Simulation summary

According to RPBE ΔSCF on r2SCAN+rVV10 geometries, a surface Mo atom (bonded to 10 Mo, and to 2 N and Mo of the adsorbate; 0.2 Å above the adsorbate-free surface's top heavy atom) beside reacted Mo(NtBu)2(NMe2)2 (split into C10H24MoN3 (on Mo) and C2H6N (on Mo)) on clean Mo(110) (adsorption density 0.65 nm⁻²) (remark: its lab check passed, but had no case like this; other products may be lower) has a core-level Mo 3d5/2 binding energy (from the Fermi level, calibrated to one measured line) of 227.90 eV and a core-level Mo 3d5/2 binding-energy shift (relative to the substrate's own line) of 0.01 eV.